Computed values

Within harmonic transition-state theory on RPBE//rev-vdW-DF2, the bimolecular surface reaction of Al(CH<sub>3</sub>)<sub>2</sub> and MoF<sub>6</sub> adsorbates to Al(CH<sub>3</sub>)<sub>2</sub>F and MoF<sub>5</sub> adsorbates on the (110) face of molybdenum (remark: an adsorbed state has a lower form, perhaps behind a barrier; only an estimate, as no saddle converged) is found to have a lg(k<sub>f</sub>/s⁻¹) at 200 °C, site-normalised, unit coverages of 11.9, a lg(k<sub>f</sub>/s⁻¹) at 300 °C, site-normalised, unit coverages of 11.9 and a lg(k<sub>f</sub>/s⁻¹) at 400 °C, site-normalised, unit coverages of 11.9. the reaction Ru(CH2CHCHCH2)(PhEt)* → Ru(CH2CHCHCH2)* + PhEt* on Ru(0001) precovered with 1.3 PhEt per nm² (1.59 nm² cell, PhEt: ethylbenzene) was studied in harmonic transition-state theory on r2SCAN+rVV10//rev-vdW-DF2 (remark: the same calculation in rev-vdW-DF2 missed its lab check on clean surfaces' barriers; an earlier saddle may be higher; may be too fast, as any rise to the separated fragments isn't counted), where its 200 °C forward rate constant, log10(k/s⁻¹) equals 11.8, its 300 °C forward rate constant, log10(k/s⁻¹) equals 12.1, its 400 °C forward rate constant, log10(k/s⁻¹) equals 12.2 and its log10 of the reactive sticking coefficient at 300 °C, neglecting site blocking by the layer equals 0.0.